Calculated properties

[DFT-HSE06] AlN (aluminium nitride), Zr(Al)-N(i), charge -1, spin 1/2, about C1 symmetry, nucleus: Al with 5 N at 1.89 to 1.97 Å, 1.89 Å from the atom with the most spin (remark: this charge is never the stable one; the isotropic part lacks core polarization): ²⁷Al Fermi contact coupling A_iso = -30.8 MHz, ²⁷Al anisotropic hyperfine constant b (A∥ = a + 2b) = 2.26 MHz